Computed values

an extra O atom in amorphous Ti37Al27C36, mean over cells
functional: r2SCAN on a learned potential's geometries
remark: a learned potential made the glass; too high, as those sites weren't relaxed in DFT
median energy of its other sites above the most stable: 2.25 eV

additional F atom in a-Mo2C, mean over cells
functional: r2SCAN on a learned potential's geometries
remark: a learned potential made the glass; too high, as those sites weren't relaxed in DFT
median energy of its other sites above the most stable: 2.10 eV

additional N atom in a-Ta2N, mean over cells
functional: r2SCAN on a learned potential's geometries
remark: a learned potential made the glass; too high, as those sites weren't relaxed in DFT
median energy of its other sites above the most stable: 2.08 eV

additional F atom in a-Ta4N5, mean over cells
functional: r2SCAN on a learned potential's geometries
remark: a learned potential made the glass; too high, as those sites weren't relaxed in DFT
median energy of its other sites above the most stable: 2.73 eV